Simulation summary

| compound | system | theory | remark | H-N distance at the transition state (a bond that the reaction forms) [Å] | Mo-H distance at the transition state (a bond that the reaction forms) [Å] | H-H distance at the transition state (a bond that the reaction breaks) [Å] | Mo-N distance at the transition state (a bond that the reaction breaks) [Å] | lower bound on the transition state's imaginary frequency [cm-1] | zero-point correction to the transition-state energy (relative to the separated reactants) [eV] |
|---|---|---|---|---|---|---|---|---|---|
| β-Si3N4(0001) with 6.0 OH and 6.0 NH per nm², carrying the product of O-H* + Mo(NMe2)4 → O-Mo(NMe2)3* + HNMe2 | reaction Mo(NMe2)3* + H2 → MoH(NMe2)2* + HNMe2, 1.50 nm² cell | r2SCAN+rVV10 | the precursor's own reaction is doubtful; the slab has a lower form | 1.33 | 1.85 | 1.05 | 2.13 | 1057 | 0.13 |